Simulation summary

Calculations on an isolated pair of neutral Cs and Os atoms (lowest electronic state found) with scalar-relativistic r²SCAN yield a highest occupied orbital eigenvalue ε$_H$ at 2.6 Å of -3.66 eV. Calculations on perovskite CaTiO$_3$ with 2 Y substituting for Ca and 1 Ca vacancy per 8 formula units (min-energy config. found, stress = 0, SG Pm, axes a$_{pc}$ ≤ b$_{pc}$ ≤ c$_{pc}$) with r²SCAN+rVV10 (remark: not checked against measurements; the perovskite cell's tilts and polarity may come from its cation order) yield a mean metal–anion–metal bridging angle between octahedra of 152.3 ° and a largest cell-angle deviation Δθ$_{max}$ from 90° of 1.3 °. Calculations on an O atom (bonded to 2 In and 1 Ga; 2.87 Å from the defect) at interstitial H (charge +1; as a hydroxyl; nearest metals Zn at 2.3 Å, Zn at 2.4 Å, Zn at 2.8 Å, In at 2.9 Å and Zn at 2.9 Å) in In-Ga-Zn oxide (amorphous, 4:2:3 metal atomic ratio) with HSE06 on r²SCAN geometries (remark: such values missed their lab check; a learned potential made the glass) yield a ¹⁷O NMR quadrupolar coupling parameter C_Q of 4.29 MHz. With rev-vdW-DF2//r²SCAN+rVV10, we obtain for the reaction Al(Me2amd)* + 2 F* → Al vacancy + AlF2(Me2amd)(g) (Me2amd = N,N'-dimethylacetamidinate) at a top Al atom (originally bonded to 5 F) on five-coordinate site of α-AlF$_3$(01$\bar{1}$2) (cell area 1.92 nm²) (remark: not checked against measurements) an E$_{des}$ of the etch product of 5.25 eV.